[DFT (r2SCAN)] orthorhombic CuGaAl2 (space group Cmcm): ΔE_f = -0.03 eV per atom
[hybrid DFT (HSE06)] In3IrAu2 (space group P4/mmm): calculated band gap E_g = 0.00 eV
[WC] monoclinic NbW4Mo (space group C2/m): volume per atom = 16.0 A^3/atom
[TASK] orthorhombic GaAl3P3Sb (space group Amm2): hole effective mass (harmonic mean over directions) = 0.286 m0
[DFT-PBEsol] trigonal Na3In2GaO6 (space group P-31m), -2% axial strain in the [0001] direction (remark: without LO-TO splitting): ω_max(Γ) = 514 cm^-1
[WC] rhombohedral NaLuSb2O6 (space group R3) (remark: doubtful: it relaxed to a cell whose proportions differ from the given one's by over 8%): ΔE_f = -1.93 eV per atom
[r²SCANh] monoclinic NaIBr2 (space group C2/m): volume per atom = 37.0 A^3/atom
[DFT (r2SCAN)] tetragonal Cu2InAlS4 (space group I-4): volume per atom = 19.7 A^3/atom
[PET-MAD-S 1.6 (machine-learned potential)] monoclinic InAlSb2 (space group P2/m): ΔE_f = 0.08 eV per atom
[OFR2] hexagonal LaIrZn (space group P-6m2): electronic density of states near the Fermi level (within about 0.2 eV) = 0.481 states/eV per atom
[DFT (r2SCAN)] tetragonal Zr2Sn (space group I4/mmm), using the Ta2Sn cell parameters: mean NN distance = 2.906 Å, mean bond length between the Zr site and its 14 nearest neighbours = 3.123 Å
[WC] tetragonal TiMo2Cr (space group P4/mmm): volume per atom = 14.3 A^3/atom